Computed values

C<sub>2</sub>H<sub>4</sub>N<sub>4</sub> in P2<sub>1</sub>/c by GW (G₀W₀@HSE06) => computed bandgap energy 7.78 eV
S in Pnnm by HSEsol => computed bandgap energy 3.11 eV; vs experimental value: S (orthorhombic, Fddd): band gap 2.6 eV
L12 FePd<sub>3</sub>, at a pressure of 2.5 GPa by r2SCAN+SOC => computed bandgap energy 0.00 eV; vs experimental value: FePd3 (Pm-3m) at ambient pressure: band gap 0 eV (a metal, no gap)
NbRh<sub>7</sub> in Fm-3m by LDA+SOC => computed bandgap energy 0.00 eV
ZnHgSSe in P3m1, (10-10) plane strained biaxially by -4.5% by evGW0@r2SCAN => computed bandgap energy 1.15 eV
scheelite HfGeO<sub>4</sub>, sheared by +4.5% between the [110] and [001] axes by LDA => computed bandgap energy 4.16 eV
Ta<sub>5</sub>W<sub>2</sub> in C2/m, (001) in-plane biaxial strain of -1.5%, no out-of-plane cell relaxation by HSE06 => computed bandgap energy 0.00 eV
CrFe2Al in F-43m by LDA (remark: doubtful) => computed bandgap energy 0.00 eV